First-principles data

R-3m RbDyO2(0001) on P63/mmc WSe2(0001) | r2SCAN+rVV10 | interface separation energy 0.297 J/m² | closest atomic contact across the interface 3.74 Å | potential step due to the interface dipole -2.61 eV
orthorhombic YF3(010)/cubic ZrO2(110) interface | r2SCAN+rVV10 | interface separation energy 1.19 J/m² | closest atomic contact across the interface 2.05 Å | potential step due to the interface dipole 0.888 eV
cubic AlP(110)/monoclinic YNbO4(010) interface | r2SCAN+rVV10 | interface separation energy 0.913 J/m² | closest atomic contact across the interface 1.82 Å | potential step due to the interface dipole 1.14 eV
MAX-phase Ti2AlN(10-10)/cubic KCl(100) interface | r2SCAN+rVV10 (remark: this method failed a lab check: work of separation) | interface separation energy 0.106 J/m²
interface between CuAu(101) and SrF2(111) | r2SCAN+rVV10 (remark: this method failed a lab check: a work of adhesion's change between two substrates) | work of interfacial separation per unit area 0.450 J/m² | work of adhesion (limited to the metal's work of cohesion) 0.454 J/m² | Young contact angle θY 133 °
P-4m2 Ga2AsP(001) [zincblende (100)] on P63/mmc MoSe2(0001) | r2SCAN+rVV10 | interface separation energy 0.327 J/m² | closest atomic contact across the interface 2.94 Å | potential step due to the interface dipole 0.247 eV
Immm LiC(011) on Fm-3m BaTe(100) | r2SCAN+rVV10 | interface separation energy 0.406 J/m² | closest atomic contact across the interface 2.90 Å | potential step due to the interface dipole -0.549 eV
hexagonal Ti(10-10)/monoclinic Lu2SiO5(20-1) interface | r2SCAN+rVV10 (remark: this method failed a lab check: work of separation) | interface separation energy 1.90 J/m²